A-La2O3, Sc at the La position (Sc_La), charge -1, spin 1/2, about Cs symmetry, nucleus: La with 7 O at 2.39 to 2.84 Å, 3.75 Å from the atom with the most spin, mean of 2 alike; DD-PBE0 on HSE06 geometries (remark: hardly checked against measurements for such a metal; the cell is far too small for this state; the orbital term is left out, and may be large; the isotropic part lacks core polarization); isotropic part of the ¹³⁹La hyperfine tensor: 0.18 MHz; ¹³⁹La dipolar hyperfine term A_dip (A∥ = A_iso + 2A_dip): 6.31 MHz